Crystal & Case & Method & Remark & Result \\
\hline
atomic H adsorbed on Ru/Si-terminated CsCl-type RuSi(110) precovered with 14.4 Si per nm² & supercell area of 0.97 nm² & optB88-vdW//rev-vdW-DF2 & the same calculation in rev-vdW-DF2 missed its lab check on clean surfaces; the surface itself rearranges & formation energy relative to H2(g) -0.32 eV; change in adsorbate binding energy from the clean surface (positive = weakened, negative = strengthened) -0.13 eV \\
SiCl2OH adsorbed on a silicon-terminated Mo3Si(110) slab precovered with 11.8 oxygen atoms per nm² & supercell area of 1.35 nm² & r²SCAN+rVV10//rev-vdW-DF2 & the same calculation in rev-vdW-DF2 missed its lab check on clean surfaces; the surface itself rearranges; the layer rearranges into a lower form than its reference & formation energy ΔE_f with respect to gaseous H2O, SiH4, HCl and H2 -3.22 eV; change in adsorbate binding energy from the clean surface (positive = weakened, negative = strengthened) 0.57 eV \\
zinc on the hafnium site near the interface of a-HfO2 on a-InGaZnO4 & 2.6 Å into amorphous HfO2 from interface 2, site bonded to 6 O, E_F at the VBM of amorphous InGaZnO4, vs hcp Zn and hcp Hf & HISS & one site in one model; includes a wider rearrangement of the stack; not converged with the cell's size; a hybrid's energy for a metal is a doubtful reference; not checked against measurements & formation energy, charge state +2 6.11 eV; formation energy, charge state +1 7.03 eV \\
HCO adsorbate on the Mo(321) slab with a pre-existing adlayer of 2.4 Cp rings/nm² & supercell area of 1.67 nm² & optB88-vdW//rev-vdW-DF2 & the same calculation in rev-vdW-DF2 missed its lab check on clean surfaces; the layer rearranges into a lower form than its reference & formation energy taking CH4(g), H2O(g) and H2(g) as reference states 0.26 eV \\
molecule of O2 occupying an interstice in an amorphous oxide of In and Zn in the atomic ratio 1:2 & at a site beside a void where it rests at charge 0 as a triplet O2 molecule, with O bonded to Zn at 2.25 Å, Zn at 2.41 Å, and O bonded to no metal, Fermi level at the conduction band minimum, against O2 gas & HISS & a learned potential made the glass; not checked against measurements, and a related check on crystals missed; without dispersion; one site in one model & formation energy of the defect in the -2 charge state -0.57 eV \\
zinc on the hafnium site near the interface of a-HfO2 on a-InGa3Zn2O8 & 5.6 Å into amorphous HfO2 from interface 2, site bonded to 7 O, E_F at the VBM of amorphous InGa3Zn2O8, vs hcp Zn and hcp Hf & HISS & one site in one model; not converged with the cell's size; a hybrid's energy for a metal is a doubtful reference; not checked against measurements & formation energy, charge state +2 6.76 eV; formation energy, charge state +1 8.66 eV \\
interstitial oxygen in amorphous indium gallium zinc oxide (In:Ga:Zn = 10:1:1) & mean over 4 sites with 3 In around the defect's anion, Fermi level at the conduction band minimum, against ½O2 & HSE06 & a learned potential made the glass; not checked against measurements, and a related check on crystals missed & formation energy of the defect in the -2 charge state 0.07 eV \\
B-precovered Ir(111) (23.3 B per nm²) with adsorbed IrF & supercell area of 1.03 nm² & optB88-vdW//rev-vdW-DF2 & the same calculation in rev-vdW-DF2 missed its lab check on clean surfaces; the surface itself rearranges; the search may have missed a lower arrangement of the layer & ΔE_f (vs. Ir(s), HF(g), H2(g)) -0.63 eV; change in adsorbate binding energy from the clean surface (positive = weakened, negative = strengthened) -1.21 eV \\
atomic O adsorbed on Al-terminated RuAl(100) precovered with 13.0 O per nm² & supercell area of 1.07 nm² & rev-vdW-DF2 & this method missed its lab check on clean surfaces; the surface itself rearranges; the layer rearranges into a lower form than its reference; may include a further rebuilding of the surface & reaction energy of formation from gaseous H2O and gaseous H2 -0.93 eV; change in adsorbate binding energy from the clean surface (positive = weakened, negative = strengthened) 0.18 eV \\
C2H5 adsorbed on the Al-terminated NiAl(100) surface & - & optB88-vdW//rev-vdW-DF2 & the same calculation in rev-vdW-DF2 missed its lab check & reaction energy of formation from gaseous CH4 and gaseous H2 0.35 eV \\
SiF3_ads on platinum (111) & - & r²SCAN+rVV10//rev-vdW-DF2 & the same calculation in rev-vdW-DF2 missed its lab check & formation energy taking HF(g), SiH4(g) and H2(g) as reference states -5.67 eV \\
O interstitial near the interfaces of ZrO2 on SiO2 on Si(001) & 0.9 Å into the amorphous SiO2 from interface 1, the upper (001) face of Si against SiO2, bonded to 2 Si at charge +1, bonded to 2 Si at charge -2, Fermi level at the VBM of Si, against O2 molecules & r2SCAN & one site in one model; the defect moves or rebonds away from this site; not converged with the cell's size; its depth differs with its charge; not checked against measurements & formation energy, charge state -2 -2.53 eV \\